## LaAlTeSe (Pm), 1 + 1 superlattice
PBEsol results
bulk modulus B0: 56 GPa

## AgAuIn₄ (P6̄m2), 1 + 1 superlattice
HSE06 results
formation energy per atom: -0.1 eV/atom

## MgNbFeCo (P4/nmm), 1 + 1 superlattice
MACE-MPA-0 (machine-learned potential) results
volume per atom: 14 Å³/atom

## Ga₂AlInPAs₃ (Pm), 1 + 1 superlattice
PBEsol results
volume per atom: 23 Å³/atom

## Ba₂La₄FeCo (R3m), 1 + 1 superlattice
HISS results
volume per atom: 38 Å³/atom

## Y₂RuZnC (P4/mmm)
PBEsol results
near-Fermi-level density of states (DOS, window half-width ≈ 0.4 eV): 0.385 states/eV per atom

## BaMgO₄ (C2)
HSE06 results
hole effective mass (harmonic mean over directions): 2.332 m_0

## TlAgS (P4/nmm)
LDA results
electron effective mass: 0.16 m_0